At the PBEsol level, a neutral Zr interstitial in Zr4InN in P2/m (24-atom cell, from the pure elements) shows a formation energy of 4.73 eV.
At the r²SCAN level, a neutral vacant Sn site in Fe2 Sn1 Ta1 in Fm-3m, no. 225 (pure-element reservoirs, 32-atom supercell) (remark: not the ground state) shows a formation energy of 1.91 eV.
At the mBEEF level, a neutral Cd interstitial in Cd5ZnS2Te4 in P3m1 (48-atom cell, from the pure elements) (remark: doubtful: it includes the strain energy of another functional's geometry) shows a formation energy of 2.18 eV.
At the PBEsol level, a neutral vacant H site in H2 Hf2 Pd1 in I4/mmm, no. 139 (pure-element reservoirs, 25-atom supercell) shows a formation energy of 0.80 eV.
At the HSE06 level, neutral O at an interstitial site in Mo1 N5 Ta1 W3 in P3m1, no. 156 (pure-element reservoirs, 40-atom supercell) (remark: doubtful: it includes the strain energy of another functional's geometry) shows a formation energy of 3.63 eV.
According to HSE06, a neutral As vacancy (site 5 of 5) in Mo4P3As5 in Cm (36-atom cell, from the pure elements) (remark: doubtful: it includes the strain energy of another functional's geometry) has a formation energy of 2.42 eV.
According to GAM, a neutral vacant Ru site in Ir1 Mg1 Nb1 Ru1 in F-43m, no. 216 (pure-element reservoirs, 32-atom supercell) has a formation energy of 3.24 eV.
At the PBEsol level, a neutral vacant Mo site in Fe9 Mo2 Sc1 in R-3m, no. 166 (pure-element reservoirs, 36-atom supercell) shows a formation energy of 3.33 eV.
At the MS1 level, a neutral Y vacancy in YPt2Zn in P4/mmm (32-atom cell, from the pure elements) (remark: doubtful: it includes the strain energy of another functional's geometry) shows a formation energy of 4.01 eV.
According to r²SCAN, a neutral Pd vacancy in PtPdAuBi in F-43m (32-atom cell, from the pure elements) (remark: doubtful: it includes the strain energy of another functional's geometry) has a formation energy of 0.01 eV.
According to HSE06, a neutral N vacancy in Al4NP3 in Amm2 (32-atom cell, from the pure elements) (remark: doubtful: it includes the strain energy of another functional's geometry) has a formation energy of 3.42 eV.
According to r2SCAN+D3(BJ), a neutral W-on-Ti antisite (site 2 of 2) in Ti2TaW2N5 in P3m1 (40-atom cell, from the pure elements) has a formation energy of 1.81 eV.
According to optB88-vdW, a neutral vacant Se site in indium(I) selenide in P6_3/mmc, no. 194 (24-atom cell, In-rich growth conditions) has a formation energy of 1.14 eV.
According to PBEsol, a neutral S vacancy (site 2 of 4) in a sheet of Hf3Ti2S4Se6 (30-atom cell, from the pure elements) has a formation energy of 2.77 eV.
According to HSE06, a neutral vacant Sr site (next to 4 Pd, 6 Sr and 3 Zn) in Pd1 Sr4 Zn3 in Pmm2, no. 25 (pure-element reservoirs, 32-atom supercell) (remark: doubtful: it includes the strain energy of another functional's geometry) has a formation energy of 1.63 eV.
According to MACE-MPA-0 (machine-learned potential), a neutral S vacancy in Cs3PS3 in R3m (28-atom cell, from the pure elements) has a formation energy of 2.03 eV.
At the r2SCAN+rVV10 level, a neutral vacant Sc site in Co3 Sc2 Si1 in P6_3/mmc, no. 194 (pure-element reservoirs, 36-atom supercell) (remark: doubtful: it includes the strain energy of another functional's geometry) shows a formation energy of 3.08 eV.
According to LDA, neutral Li at an interstitial site in Br6 Hf1 V1 in P-31m, no. 162 (pure-element reservoirs, 24-atom supercell) (remark: doubtful: it includes the strain energy of another functional's geometry) has a formation energy of -1.60 eV.
At the SevenNet-0 (machine-learned potential) level, a neutral vacant Se site (next to 3 Mg and 3 Pb) in Mg1 Pb1 Se2 in P-1, no. 2 (pure-element reservoirs, 32-atom supercell) shows a formation energy of 1.51 eV.
At the r²SCAN level, a neutral Ga interstitial in Al2 Ga3 N6 Sc1 in R3, no. 146 (pure-element reservoirs, 48-atom supercell) shows a formation energy of 7.71 eV.
At the r²SCAN level, a neutral H interstitial in Ba2MgSeO6 in Fm-3m (40-atom cell, from the pure elements) shows a formation energy of 0.38 eV.
At the r2SCAN+SOC level, a neutral vacant Se site (site 4 of 4) in Cd1 Mg4 Se6 Zn1 in P2/m, no. 10 (pure-element reservoirs, 24-atom supercell) (remark: doubtful: it includes the strain energy of another functional's geometry) shows a formation energy of 4.23 eV.
According to PBEsol, a neutral vacant Pd site (site 1 of 4) in Hf1 Pd9 Sc2 in P4/mmm, no. 123 (pure-element reservoirs, 24-atom supercell) has a formation energy of 2.24 eV.
According to MACE-MPA-0 (machine-learned potential), neutral H at an interstitial site in Mo1 S3 Te5 W3 in P1, no. 1 (pure-element reservoirs, 24-atom supercell) (remark: doubtful: it includes the strain energy of another functional's geometry) has a formation energy of 0.36 eV.
At the HSE06 level, a neutral vacant Si site in C1 Ce1 Mo2 Si2 in P4/mmm, no. 123 (pure-element reservoirs, 24-atom supercell) (remark: doubtful: it includes the strain energy of another functional's geometry) shows a formation energy of 2.45 eV.
According to TM, a neutral vacant Ge site (next to 1 C) in C1 Ge3 Si8 in Cm, no. 8 (pure-element reservoirs, 36-atom supercell) (remark: doubtful: it includes the strain energy of another functional's geometry) has a formation energy of 1.02 eV.
At the PET-OMat-S (machine-learned potential) level, neutral B at an interstitial site in Pd12 Ti3 Y1 in P4/mmm, no. 123 (pure-element reservoirs, 32-atom supercell) shows a formation energy of 0.35 eV.
At the r²SCAN level, neutral Cu at an interstitial site in As1 Br6 Cs2 Na1 in Fm-3m, no. 225 (pure-element reservoirs, 30-atom supercell) shows a formation energy of 0.98 eV.
According to HSE06, a neutral vacant Ni site in B1 Hf3 Ni2 Rh3 in P-62m, no. 189 (pure-element reservoirs, 27-atom supercell) (remark: doubtful: it includes the strain energy of another functional's geometry) has a formation energy of 1.67 eV.
At the r²SCAN level, a neutral Sc-on-Zr antisite in ScZrTaO6 in P42nm (36-atom cell, from the pure elements) shows a formation energy of 2.49 eV.
According to r²SCAN, a neutral vacant F site (2-fold site) in cesium strontium fluoride in P4/mbm, no. 127 (pure-element reservoirs, 30-atom supercell) has a formation energy of 6.54 eV.
According to HSE06, a neutral vanadium-on-Al antisite defect (site 2 of 2) in Al3 Ge1 V12 in Pmmm, no. 47 (pure-element reservoirs, 32-atom supercell) (remark: doubtful: it includes the strain energy of another functional's geometry) has a formation energy of 0.33 eV.